Simulation summary

r2SCAN-D4//ωB97X-D3(BJ) predicts that gaseous MoCl2(OEt)⁻ (quintet, anion of: dichloro(ethoxo)molybdenum) has a triplet–quintet electronic energy gap, E(triplet) − E(quintet) of 0.55 eV.